Calculated properties

With hybrid DFT (HSE06), we obtain for MnIn2HfO6 (space group R3) an ε_∞ of 4.10, a refractive index of 2.02, a birefringence of 0.060, a sub-gap reflectivity R of 0.115 and an optical polarizability of 15.2 Å³ per formula unit.
Calculations on Ag2CrF8 (space group P-1) with DFT (r2SCAN) yield a cell volume per atom of 13 A^3/atom.
Calculations on free carriers (electrons) in CaCl2-type calcium bromide (space group Pnnm) with r2SCAN + SOC yield a peak τ-scaled power factor σS²/τ at 300 K of 11 ×10¹⁰ W/(m K² s), a peak τ-scaled power factor σS²/τ at 600 K of 33 ×10¹⁰ W/(m K² s) and a peak τ-scaled power factor σS²/τ at 900 K of 54 ×10¹⁰ W/(m K² s).
With r2SCAN + SOC, we obtain for ordered Hg0.8Cd0.2Te0.2Se0.8 (space group I-4m2) (remark: The undoped crystal's own electrons and holes change the coefficient by 10 μV/K or more up to 10¹⁹ per cm³ at 300 K, up to 10²⁰ at 600 K and up to 10²⁰ at 900 K, and the second set's often at heavier doping and lower temperature too. Those values, of which some even have their sign reversed, hang on the gap, and on giving electrons and holes the same relaxation time. r2SCAN can close a real gap) an undoped conductivity σ along lattice vector a divided by scattering time τ at 300 K of 0.82 ×10¹⁸ per Ω m s, an undoped conductivity σ along lattice vector a divided by scattering time τ at 600 K of 2.3 ×10¹⁸ per Ω m s, an undoped conductivity σ along lattice vector a divided by scattering time τ at 900 K of 4.0 ×10¹⁸ per Ω m s, an intrinsic c-axis conductivity per unit relaxation time (σ_c/τ) at T = 300 K of 0.63 ×10¹⁸ per Ω m s, an intrinsic c-axis conductivity per unit relaxation time (σ_c/τ) at T = 600 K of 1.8 ×10¹⁸ per Ω m s and an intrinsic c-axis conductivity per unit relaxation time (σ_c/τ) at T = 900 K of 3.1 ×10¹⁸ per Ω m s.